First-principles data

DFT-r2SCAN gives Mn$_{20}$Si$_{12}$C (No. 10) an intraband plasma frequency of 2.56 eV, an RMS Fermi velocity of 2.60 ×10⁵ m/s, a λ × ρ$_{0}$ of 22.9 ×10⁻¹⁶ Ω m², a smallest principal plasma frequency of 2.10 eV, a maximum plasma frequency of 3.17 eV and a ρ$_{0λ}$ along the best axis of 15.1 ×10⁻¹⁶ Ω m². r²SCAN+U predicts that Fe$_{2}$MgBa$_{2}$B$_{2}$P$_{4}$O$_{18}$ (No. 1) has a modulus of rigidity of 47.2 GPa, a Young's modulus (Y) of 122 GPa, a Poisson's ratio σ of 0.29, a density of 3.99 g/cm3, a bulk modulus of 93.7 GPa and a universal anisotropy index A^U of 0.53. DFT-r2SCAN gives Hf4Zn2Al5 (P2/m) an EFG tensor eigenvalue V$_{zz}$ for Zn of 2.58 ×10²¹ V/m², an asymmetry parameter η of the Zn EFG tensor of 0.55, a Zn quadrupolar coupling constant C$_{Q}$ (absolute value) of 7.61 MHz and a highest pure quadrupole resonance frequency of zinc of 2.17 MHz. DFT-r2SCAN gives Zr4Zn3 (I4/mmm) a magnetic moment per atom of 0.1 μB per atom. r²SCAN+U gives Mo$_{6}$Fe$_{6}$LaSr$_{11}$O$_{36}$ (No. 1) a magnetic polarization J of 0.14 T. DFT-r2SCAN gives Cu$_{3}$Ni$_{12}$Mo (No. 123) a cell volume per atom of 11 A^3/atom. DFT-r2SCAN gives Ni$_{4}$Mg$_{4}$Y$_{3}$ (No. 71) a nearest-neighbour bond length d(Mg–Ni) of 2.60 Å, a NN Ni–Ni separation of 2.61 Å and a nearest-neighbour bond length d(Y–Ni) of 2.86 Å. DFT-r2SCAN predicts that Sc4GaSiC2 (P-6m2) has an average net Bader charge per Sc atom of 1.66 e, an average net Bader charge per Ga atom of -1.10 e, an average net Bader charge per Si atom of -1.16 e and an average net Bader charge per C atom of -2.19 e.